{"compound": "gas-phase reaction Y(OSiMe3)3 → Y(OSiMe3)2 + OSiMe3", "method": "CCSD(T)//PBE0-D3(BJ)", "remark": "not checked against measurements", "bond-breaking enthalpy at 298 K [kJ/mol]": 545.5}
{"compound": "gas-phase reaction Mo(C6H6)(CO)3 → Mo(C6H6)(CO)2 + CO", "method": "ωB97M(2)//PBE0-D3(BJ)", "remark": "this method missed its lab check", "bond-breaking enthalpy at 298 K [kJ/mol]": 215.7}
{"compound": "gas-phase reaction MoCl5(NCO) → MoCl5 + NCO", "method": "ωB97M-V//PBE0-D3(BJ)", "remark": "not checked against measurements; unsure, as CCSD(T) disagrees", "bond-breaking enthalpy at 298 K [kJ/mol]": 121.5, "reaction Gibbs free energy at 298 K and 1 bar [kJ/mol]": 70, "reaction Gibbs free energy at 500 K and 1 bar [kJ/mol]": 34, "reaction Gibbs free energy at 700 K and 1 bar [kJ/mol]": -3}
{"compound": "gas-phase reaction Os(CO)3 → Os(CO)2 + CO", "method": "CCSD(T)//PBE0-D3(BJ)", "remark": "spin-orbit coupling is treated only roughly; a ground state's spin is unsure", "bond-breaking enthalpy at 298 K [kJ/mol]": 203.4}
{"compound": "gas-phase reaction RhCp(C2H4)2 → Rh(C2H4)2 + Cp", "method": "CCSD(T)//PBE0-D3(BJ)", "remark": "not checked against measurements", "bond-breaking enthalpy at 298 K [kJ/mol]": 368.4}
{"compound": "the gas-phase reaction AlCl3(NCMe) → AlCl3 + MeCN", "system": "NCMe: acetonitrile", "method": "ωB97M(2)//PBE0-D3(BJ)", "remark": "this method missed its lab check", "bond-breaking enthalpy at 298 K [kJ/mol]": 117.3}
{"compound": "the gas-phase reaction CuCl(C2Me2) → CuCl + butyne", "system": "C2Me2: 2-butyne, butyne: 2-butyne", "method": "PBE0-D3(BJ)", "remark": "this method missed its lab check", "bond-breaking enthalpy at 298 K [kJ/mol]": 173.0, "ΔrS(298 K, 1 bar) [J/(mol K)]": 139}
{"compound": "the gas-phase reaction ZrCp2(OEt)2 → ZrCp2(OEt) + OEt", "method": "ωB97M-V//PBE0-D3(BJ)", "remark": "not checked against measurements", "bond-breaking enthalpy at 298 K [kJ/mol]": 391.9, "reaction Gibbs free energy at 298 K and 1 bar [kJ/mol]": 328, "reaction Gibbs free energy at 500 K and 1 bar [kJ/mol]": 283, "reaction Gibbs free energy at 700 K and 1 bar [kJ/mol]": 239}
{"compound": "gas-phase reaction Rh(C5Me5)(chd) → Rh(chd) + C5Me5", "system": "chd: 1,3-cyclohexadiene", "method": "PBE0-D3(BJ)", "remark": "not checked against measurements; a structure keeps a stray imaginary mode", "bond-breaking enthalpy at 298 K [kJ/mol]": 426.7, "ΔrS(298 K, 1 bar) [J/(mol K)]": 234}
{"compound": "gas-phase reaction YCl3(thf) → YCl3 + THF", "system": "thf: tetrahydrofuran", "method": "r2SCAN-D4//PBE0-D3(BJ)", "remark": "not checked against measurements", "bond-breaking enthalpy at 298 K [kJ/mol]": 147.5}
{"compound": "gas-phase reaction GaCl(OiPr)2 → Ga(OiPr)2 + Cl", "method": "PBE0-D3(BJ)", "remark": "not checked against measurements", "bond-breaking enthalpy at 298 K [kJ/mol]": 414.7, "ΔrS(298 K, 1 bar) [J/(mol K)]": 129}
{"compound": "the gas-phase reaction AlH3(thf) → AlH3 + THF", "system": "thf: tetrahydrofuran", "method": "CCSD(T)//PBE0-D3(BJ)", "bond-breaking enthalpy at 298 K [kJ/mol]": 105.6}
{"compound": "the gas-phase reaction GeH2I2 → GeH2I + I", "method": "ωB97M-V//PBE0-D3(BJ)", "bond-breaking enthalpy at 298 K [kJ/mol]": 249.0, "reaction Gibbs free energy at 298 K and 1 bar [kJ/mol]": 208, "reaction Gibbs free energy at 500 K and 1 bar [kJ/mol]": 179, "reaction Gibbs free energy at 700 K and 1 bar [kJ/mol]": 151}
{"compound": "gas-phase reaction ZrCpBr3 → ZrCpBr2 + Br", "method": "PBE0-D3(BJ)", "remark": "not checked against measurements", "bond-breaking enthalpy at 298 K [kJ/mol]": 387.7, "ΔrS(298 K, 1 bar) [J/(mol K)]": 160}
{"compound": "gas-phase reaction HfCp2(OEt)2 → HfCp2(OEt) + OEt", "method": "ωB97M-V//PBE0-D3(BJ)", "remark": "not checked against measurements", "bond-breaking enthalpy at 298 K [kJ/mol]": 419.3, "reaction Gibbs free energy at 298 K and 1 bar [kJ/mol]": 355, "reaction Gibbs free energy at 500 K and 1 bar [kJ/mol]": 310, "reaction Gibbs free energy at 700 K and 1 bar [kJ/mol]": 266}
{"compound": "the gas-phase reaction SnF → Sn + F", "method": "ωB97M-V//PBE0-D3(BJ)", "remark": "spin-orbit coupling is treated only roughly", "bond-breaking enthalpy at 298 K [kJ/mol]": 465.8, "reaction Gibbs free energy at 298 K and 1 bar [kJ/mol]": 440, "reaction Gibbs free energy at 500 K and 1 bar [kJ/mol]": 422, "reaction Gibbs free energy at 700 K and 1 bar [kJ/mol]": 404}
{"compound": "gas-phase reaction Sr(NEt2)2 → Sr(NEt2) + NEt2", "method": "CCSD(T)//PBE0-D3(BJ)", "remark": "not checked against measurements", "bond-breaking enthalpy at 298 K [kJ/mol]": 271.3}
{"compound": "the gas-phase reaction Co(C2H4)(CO)2(NO) → Co(C2H4)(CO)(NO) + CO", "method": "PBE0-D3(BJ)", "remark": "this method missed its lab check; the functionals disagree widely", "bond-breaking enthalpy at 298 K [kJ/mol]": 101.1, "ΔrS(298 K, 1 bar) [J/(mol K)]": 151}
{"compound": "gas-phase reaction W(NtBu)2(NMe2)2 → W(NtBu)2(NMe2) + NMe2", "method": "PBE0-D3(BJ)", "remark": "not checked against measurements", "bond-breaking enthalpy at 298 K [kJ/mol]": 344.0, "ΔrS(298 K, 1 bar) [J/(mol K)]": 198}
{"compound": "the gas-phase reaction IrCp(CO)(PF3) → IrCp(PF3) + CO", "method": "r2SCAN-D4//PBE0-D3(BJ)", "remark": "not checked against measurements", "bond-breaking enthalpy at 298 K [kJ/mol]": 310.0}
{"compound": "gas-phase reaction TiEt3 → TiEt2 + Et", "method": "r2SCAN-D4//PBE0-D3(BJ)", "bond-breaking enthalpy at 298 K [kJ/mol]": 225.2}
{"compound": "gas-phase reaction AuMe(NCMe) → AuMe + MeCN", "system": "NCMe: acetonitrile", "method": "ωB97M-V//PBE0-D3(BJ)", "remark": "this method missed its lab check", "bond-breaking enthalpy at 298 K [kJ/mol]": 105.8, "reaction Gibbs free energy at 298 K and 1 bar [kJ/mol]": 66, "reaction Gibbs free energy at 500 K and 1 bar [kJ/mol]": 36, "reaction Gibbs free energy at 700 K and 1 bar [kJ/mol]": 7}
{"compound": "gas-phase reaction Zn(SiMe3)Cl → ZnCl + SiMe3", "method": "r2SCAN-D4//PBE0-D3(BJ)", "bond-breaking enthalpy at 298 K [kJ/mol]": 286.3}
{"compound": "gas-phase reaction Ni(CO)3(PEt3) → Ni(CO)3 + PEt3", "method": "PBE0-D3(BJ)", "remark": "this method missed its lab check", "bond-breaking enthalpy at 298 K [kJ/mol]": 151.7, "ΔrS(298 K, 1 bar) [J/(mol K)]": 182}
{"compound": "the gas-phase reaction Ag(dmp) → Ag + dmp", "system": "dmp: 3-dimethylaminopropyl", "method": "PBE0-D3(BJ)", "remark": "not checked against measurements", "bond-breaking enthalpy at 298 K [kJ/mol]": 164.0, "ΔrS(298 K, 1 bar) [J/(mol K)]": 141}
{"compound": "the gas-phase reaction ZnH(iPr) → ZnH + iPr", "method": "r2SCAN-D4//PBE0-D3(BJ)", "remark": "the same calculation in ωB97M-V missed its lab check", "bond-breaking enthalpy at 298 K [kJ/mol]": 235.3}
{"compound": "gas-phase reaction InCl2(OCH2CF3) → InCl2 + OCH2CF3", "method": "ωB97M-V//PBE0-D3(BJ)", "remark": "not checked against measurements", "bond-breaking enthalpy at 298 K [kJ/mol]": 304.7, "reaction Gibbs free energy at 298 K and 1 bar [kJ/mol]": 249, "reaction Gibbs free energy at 500 K and 1 bar [kJ/mol]": 208, "reaction Gibbs free energy at 700 K and 1 bar [kJ/mol]": 167}
{"compound": "gas-phase reaction ReCp(C2Me2)(CO)2 → ReCp(C2Me2)(CO) + CO", "system": "C2Me2: 2-butyne", "method": "r2SCAN-D4//PBE0-D3(BJ)", "remark": "not checked against measurements", "bond-breaking enthalpy at 298 K [kJ/mol]": 176.9}
{"compound": "gas-phase reaction AlCpCl2 → AlCpCl + Cl", "method": "ωB97M(2)//PBE0-D3(BJ)", "remark": "not checked against measurements", "bond-breaking enthalpy at 298 K [kJ/mol]": 471.5}
{"compound": "gas-phase reaction TaEtF4 → TaF4 + Et", "method": "PBE0-D3(BJ)", "bond-breaking enthalpy at 298 K [kJ/mol]": 265.4, "ΔrS(298 K, 1 bar) [J/(mol K)]": 182}
{"compound": "the gas-phase reaction SiCl3(NHMe) → SiCl3 + NHMe", "method": "ωB97M-V//PBE0-D3(BJ)", "remark": "not checked against measurements", "bond-breaking enthalpy at 298 K [kJ/mol]": 437.8, "reaction Gibbs free energy at 298 K and 1 bar [kJ/mol]": 387, "reaction Gibbs free energy at 500 K and 1 bar [kJ/mol]": 351, "reaction Gibbs free energy at 700 K and 1 bar [kJ/mol]": 316}
{"compound": "gas-phase reaction GaF3(C2H4) → GaF3 + C2H4", "method": "PBE0-D3(BJ)", "remark": "this method missed its lab check", "bond-breaking enthalpy at 298 K [kJ/mol]": 67.6, "ΔrS(298 K, 1 bar) [J/(mol K)]": 124}